amorphous In-Zn oxide (In:Zn = 1:5), Zn atom (bonded to 4 O at 1.88 to 2.08 Å) (the higher in coupling of 2 such), defect-free, quenched sample 1 / r2SCAN with semicore states (remark: such values missed their lab check; a learned potential made the glass) / C_Q (e²qQ/h) of ⁶⁷Zn: -29.1 MHz
non-crystalline In–Ga–Zn oxide with [In]:[Ga]:[Zn] = 1:4:1, Zn atom (bonded to 4 O and 1 H; to 4 O without the defect; 1.77 Å from the defect) at an O vacancy holding two H (charge 0; as two H on metals; the missing O was bonded to 3 Ga; nearest metals Ga at 1.8 Å, Ga at 2.0 Å, Ga at 2.4 Å, Ga at 2.8 Å and Zn at 3.2 Å) / HSE06 on r2SCAN geometries (remark: such values missed their lab check; a learned potential made the glass) / C_Q (e²qQ/h) of ⁶⁷Zn: 15.4 MHz
amorphous InGaZnO4, Zn atom (bonded to 4 O; 3.91 Å from the defect) at an O vacancy (charge +2; the missing O was bonded to 2 Ga and 1 Zn; nearest metals Ga at 1.6 Å, Zn at 1.9 Å, Zn at 2.5 Å, Ga at 2.8 Å and Zn at 3.1 Å) / LAK on r2SCAN geometries (remark: such values missed their lab check; a learned potential made the glass; includes a lasting rearrangement of the glass) / C_Q (e²qQ/h) of ⁶⁷Zn: -24.4 MHz
non-crystalline In–Ga–Zn oxide with [In]:[Ga]:[Zn] = 3:1:1, Zn atom (bonded to 4 O at 1.95 to 2.02 Å), no defects, quench #1 / r2SCAN (remark: such values missed their lab check; a learned potential made the glass) / C_Q (e²qQ/h) of ⁶⁷Zn: -14.6 MHz / quadrupolar asymmetry parameter η_Q: 0.81
non-crystalline In–Ga–Zn oxide with [In]:[Ga]:[Zn] = 2:1:3, Zn atom (bonded to 4 O at 1.96 to 2.05 Å) (the lower in coupling of 2 such), no defects, quench #2 / LAK on r2SCAN geometries (remark: such values missed their lab check; a learned potential made the glass) / C_Q (e²qQ/h) of ⁶⁷Zn: -19.1 MHz
non-crystalline In–Ga–Zn oxide with [In]:[Ga]:[Zn] = 1:3:6, Zn atom (bonded to 4 O at 2.01 to 2.05 Å), no defects, quench #2 / LAK on r2SCAN geometries (remark: such values missed their lab check; a learned potential made the glass; the sign means little, as η is near 1) / C_Q (e²qQ/h) of ⁶⁷Zn: -15.4 MHz
non-crystalline In–Ga–Zn oxide with [In]:[Ga]:[Zn] = 1:3:2, Zn atom (bonded to 4 O at 1.90 to 2.17 Å), no defects, quench #3 / LAK on r2SCAN geometries (remark: such values missed their lab check; a learned potential made the glass; the sign means little, as η is near 1) / C_Q (e²qQ/h) of ⁶⁷Zn: 24.0 MHz
amorphous gallium-zinc oxide (1:5 Ga:Zn), Zn atom (bonded to 5 O at 1.93 to 2.34 Å), no defects, quench #2 / r2SCAN with semicore states (remark: such values missed their lab check; a learned potential made the glass) / C_Q (e²qQ/h) of ⁶⁷Zn: -31.6 MHz